formula; system; functional; remark; result
layered hexagonal (held flat) AlN with Be on 4.17% of the cation sites and O on 4.17% of the anion sites; stress-free, one quasi-random Al46Be2N46O2 cell; r2SCAN+rVV10; -; "cell volume normalized per cation site 19.22 Å3; axial ratio c/a 1.256"
bare (0001) face of ruthenium; "reaction Ru(EtCp)2 → C14H17Ru* + H* (by C-H scission; Ru(EtCp)2 = bis(ethylcyclopentadienyl)ruthenium) at a full inhibitor layer of CF3COOH (bound by CF3COOH → C2O2F3* + ½ H2; 6.3 per nm²), less one molecule per cell,, 1.57 nm² cell, gas at 10 Pa"; transition-state theory on r2SCAN+rVV10; "not checked against measurements; the inhibitors move aside, over an unknown barrier; with estimated vibrations"; "Arrhenius activation energy at 250 °C, relative to the adsorbed state 1.57 eV; log10 of the pre-exponential factor for the reaction from the adsorbed state in s⁻¹ at 250 °C 12.8; log10[k(250 °C)/s⁻¹] for the adsorbed precursor state reacting -2.3; log10 k_r (reverse reaction, k_r in s⁻¹) at 250 °C 5.6; decadic logarithm of the reaction probability per incident molecule at 250 °C -12.6"